First-principles data

With PBEsol, we obtain for Ga randomly substituted for Si in CoSi2 (space group Fm-3m) (concentration 4% on the silicon sublattice, 2.9 per 100 sites overall) a typical distance from Ga to the nearest Ga of 4.12 Å, a typical distance from Ga to the nearest Co of 2.37 Å, a typical distance from Ga to the nearest Si of 2.67 Å, a typical distance from Co to the nearest Co of 3.71 Å, a typical distance from Co to the nearest Si of 2.30 Å and a typical distance from Si to the nearest Si of 2.64 Å.